TaGe2P4 in R3m, No. 160, spin-orbit: if heavy | Eliashberg theory (on r2SCAN's linear response, with PBEsol's spin-orbit correction) | coherence length ξ of the defect-free superconductor from r2SCAN, with any correction for spin-orbit interaction: 31 nm | spread of the SC gap Δ(k) over the FS (r2SCAN, incl. any SOC correction): 92 % | electron–phonon coupling constant times mean square phonon energy (r2SCAN, including any spin–orbit correction): 288 meV²
PtV2Se6 in C2/m, No. 12, spin-orbit: if heavy | Eliashberg theory (on r2SCAN's linear response, with PBEsol's spin-orbit correction) | coherence length ξ of the defect-free superconductor from r2SCAN, with any correction for spin-orbit interaction: 1250 nm | electron–phonon coupling constant times mean square phonon energy (r2SCAN, including any spin–orbit correction): 132 meV²
HfTiN2 in P4/mmm | Eliashberg theory (on r2SCAN's linear response, with PBEsol's spin-orbit correction) | coherence length ξ of the defect-free superconductor from r2SCAN, with any correction for spin-orbit interaction: 30 nm | electron–phonon coupling constant times mean square phonon energy (r2SCAN, including any spin–orbit correction): 1096 meV² | ωln: 22.8 meV
Hf3ON3 in I-43m, No. 217, spin-orbit: if heavy | Eliashberg theory (on r2SCAN's linear response, with PBEsol's spin-orbit correction) | coherence length ξ of the defect-free superconductor from r2SCAN, with any correction for spin-orbit interaction: 7 nm | spread of the SC gap Δ(k) over the FS (r2SCAN, incl. any SOC correction): 27 % | electron–phonon coupling constant times mean square phonon energy (r2SCAN, including any spin–orbit correction): 1586 meV²
Nb2PdTe6 in C2/m, No. 12, spin-orbit: if heavy | Eliashberg theory (on r2SCAN's linear response, with PBEsol's spin-orbit correction) | coherence length ξ of the defect-free superconductor from r2SCAN, with any correction for spin-orbit interaction: 1677 nm | electron–phonon coupling constant times mean square phonon energy (r2SCAN, including any spin–orbit correction): 93 meV²
Li6SnGe in P4/mmm, spin-orbit: if heavy | Eliashberg theory (on r2SCAN's linear response, with PBEsol's spin-orbit correction) | coherence length ξ of the defect-free superconductor from r2SCAN, with any correction for spin-orbit interaction: 782 nm | electron–phonon coupling constant times mean square phonon energy (r2SCAN, including any spin–orbit correction): 323 meV²
Ti2Ta2C3O in R-3m, spin-orbit: if heavy | Eliashberg theory (on r2SCAN's linear response, with PBEsol's spin-orbit correction) | coherence length ξ of the defect-free superconductor from r2SCAN, with any correction for spin-orbit interaction: 69 nm | spread of the SC gap Δ(k) over the FS (r2SCAN, incl. any SOC correction): 39 % | electron–phonon coupling constant times mean square phonon energy (r2SCAN, including any spin–orbit correction): 1038 meV²
CaTaN2 in Fd-3m, No. 227 | Eliashberg theory (on r2SCAN's linear response, with PBEsol's spin-orbit correction) | coherence length ξ of the defect-free superconductor from r2SCAN, with any correction for spin-orbit interaction: 149 nm | electron–phonon coupling constant times mean square phonon energy (r2SCAN, including any spin–orbit correction): 974 meV² | Allen-Dynes logarithmic average frequency ωln (r2SCAN, any SOC correction included): 28.1 meV
TaNb5Sn2 in P-4m2, No. 115, spin-orbit: if heavy | Eliashberg theory (on r2SCAN's linear response, with PBEsol's spin-orbit correction) | coherence length ξ of the defect-free superconductor from r2SCAN, with any correction for spin-orbit interaction: 6 nm | spread of the SC gap Δ(k) over the FS (r2SCAN, incl. any SOC correction): 37 % | electron–phonon coupling constant times mean square phonon energy (r2SCAN, including any spin–orbit correction): 387 meV²
Nb12CdSb3 in Fm-3, spin-orbit: if heavy | Eliashberg theory (on r2SCAN's linear response, with PBEsol's spin-orbit correction) | coherence length ξ of the defect-free superconductor from r2SCAN, with any correction for spin-orbit interaction: 3 nm | spread of the SC gap Δ(k) over the FS (r2SCAN, incl. any SOC correction): 16 % | electron–phonon coupling constant times mean square phonon energy (r2SCAN, including any spin–orbit correction): 570 meV²
Ti2V2W2Zn in I4/mmm, spin-orbit: if heavy | Eliashberg theory (on r2SCAN's linear response, with PBEsol's spin-orbit correction) | coherence length ξ of the defect-free superconductor from r2SCAN, with any correction for spin-orbit interaction: 27 nm | spread of the SC gap Δ(k) over the FS (r2SCAN, incl. any SOC correction): 49 % | electron–phonon coupling constant times mean square phonon energy (r2SCAN, including any spin–orbit correction): 394 meV²
YAu2Si2 in I4/mmm, No. 139, spin-orbit: if heavy | Eliashberg theory (on r2SCAN's linear response, with PBEsol's spin-orbit correction) | coherence length ξ of the defect-free superconductor from r2SCAN, with any correction for spin-orbit interaction: 2230 nm | electron–phonon coupling constant times mean square phonon energy (r2SCAN, including any spin–orbit correction): 169 meV²
shandite-type Pd3Tl2S2, spin-orbit: if heavy | Eliashberg theory (on r2SCAN's linear response, with PBEsol's spin-orbit correction) | coherence length ξ of the defect-free superconductor from r2SCAN, with any correction for spin-orbit interaction: 1314 nm | twice the first moment of the Eliashberg function α²F(ω): 94 meV²
GeSiTe3 in R3m, No. 160, spin-orbit: if heavy | Eliashberg theory (on r2SCAN's linear response, with PBEsol's spin-orbit correction) | coherence length ξ of the defect-free superconductor from r2SCAN, with any correction for spin-orbit interaction: 1115 nm | electron–phonon coupling constant times mean square phonon energy (r2SCAN, including any spin–orbit correction): 80 meV²
ZrNbTe in P4/nmm, No. 129, spin-orbit: if heavy | Eliashberg theory (on r2SCAN's linear response, with PBEsol's spin-orbit correction) | coherence length ξ of the defect-free superconductor from r2SCAN, with any correction for spin-orbit interaction: 28 nm | spread of the SC gap Δ(k) over the FS (r2SCAN, incl. any SOC correction): 107 % | electron–phonon coupling constant times mean square phonon energy (r2SCAN, including any spin–orbit correction): 212 meV²
InWN2 in P-6m2, spin-orbit: if heavy | Eliashberg theory (on r2SCAN's linear response, with PBEsol's spin-orbit correction) | coherence length ξ of the defect-free superconductor from r2SCAN, with any correction for spin-orbit interaction: 30 nm | spread of the SC gap Δ(k) over the FS (r2SCAN, incl. any SOC correction): 45 % | electron–phonon coupling constant times mean square phonon energy (r2SCAN, including any spin–orbit correction): 1479 meV²
1T-SiTe2 in P-3m1 | Eliashberg theory (on r2SCAN's linear response, with PBEsol's spin-orbit correction) | coherence length ξ of the defect-free superconductor from r2SCAN, with any correction for spin-orbit interaction: 91 nm | electron–phonon coupling constant times mean square phonon energy (r2SCAN, including any spin–orbit correction): 220 meV² | ωln: 10.3 meV
titanium tritelluride in P21/m, No. 11, spin-orbit: if heavy | Eliashberg theory (on r2SCAN's linear response, with PBEsol's spin-orbit correction) | coherence length ξ of the defect-free superconductor from r2SCAN, with any correction for spin-orbit interaction: 263 nm | electron–phonon coupling constant times mean square phonon energy (r2SCAN, including any spin–orbit correction): 114 meV²
Sn3AsTe2 in P-3m1, spin-orbit: if heavy | Eliashberg theory (on r2SCAN's linear response, with PBEsol's spin-orbit correction) | coherence length ξ of the defect-free superconductor from r2SCAN, with any correction for spin-orbit interaction: 128 nm | spread of the SC gap Δ(k) over the FS (r2SCAN, incl. any SOC correction): 33 % | electron–phonon coupling constant times mean square phonon energy (r2SCAN, including any spin–orbit correction): 83 meV²
Nb8InSb in P4/mmm, spin-orbit: if heavy | Eliashberg theory (on r2SCAN's linear response, with PBEsol's spin-orbit correction) | coherence length ξ of the defect-free superconductor from r2SCAN, with any correction for spin-orbit interaction: 40 nm | spread of the SC gap Δ(k) over the FS (r2SCAN, incl. any SOC correction): 57 % | electron–phonon coupling constant times mean square phonon energy (r2SCAN, including any spin–orbit correction): 239 meV²
Au4Be3 in Im-3m, No. 229, spin-orbit: if heavy | Eliashberg theory (on r2SCAN's linear response, with PBEsol's spin-orbit correction) | coherence length ξ of the defect-free superconductor from r2SCAN, with any correction for spin-orbit interaction: 155 nm | spread of the SC gap Δ(k) over the FS (r2SCAN, incl. any SOC correction): 20 % | electron–phonon coupling constant times mean square phonon energy (r2SCAN, including any spin–orbit correction): 355 meV²
Th3PaC4 in Fmm2, No. 42, spin-orbit: if heavy | Eliashberg theory (on r2SCAN's linear response, with PBEsol's spin-orbit correction) | coherence length ξ of the defect-free superconductor from r2SCAN, with any correction for spin-orbit interaction: 88 nm | spread of the SC gap Δ(k) over the FS (r2SCAN, incl. any SOC correction): 33 % | electron–phonon coupling constant times mean square phonon energy (r2SCAN, including any spin–orbit correction): 644 meV²
V5WSi2 in P-4m2, No. 115, spin-orbit: if heavy | Eliashberg theory (on r2SCAN's linear response, with PBEsol's spin-orbit correction) | coherence length ξ of the defect-free superconductor from r2SCAN, with any correction for spin-orbit interaction: 10 nm | spread of the SC gap Δ(k) over the FS (r2SCAN, incl. any SOC correction): 30 % | electron–phonon coupling constant times mean square phonon energy (r2SCAN, including any spin–orbit correction): 656 meV²
Sr2Ir in Fm-3m, No. 225, spin-orbit: if heavy | Eliashberg theory (on r2SCAN's linear response, with PBEsol's spin-orbit correction) | coherence length ξ of the defect-free superconductor from r2SCAN, with any correction for spin-orbit interaction: 1011 nm | electron–phonon coupling constant times mean square phonon energy (r2SCAN, including any spin–orbit correction): 42 meV²